Ga2SeS (R3m); PBE0@PBE; calculated lowest direct bandgap: 2.447 eV